{"formula": "Sr6Sc2Al4O15", "sg": "C2", "case": "(001) surface, ending in half a plane of Sr over O, from the bulk band edges", "xc": "HSE06", "electron affinity [eV]": -0.6}
{"formula": "SrP7", "sg": "P21/c", "case": "(001) surface, ending in P over Sr, from the bulk band edges", "xc": "r2SCAN", "electron affinity [eV]": 3.3}
{"formula": "RbVP2S7", "sg": "C2", "case": "(10-1) surface, ending in S over P, S, S and RbVS, from the bulk band edges", "xc": "HSE06", "electron affinity [eV]": 4.0}
{"formula": "Ba2YMoO6", "sg": "P-1", "case": "(1-10) surface, ending in O over 2 Ba, from the bulk band edges", "xc": "r²SCAN+U", "electron affinity [eV]": 1.5}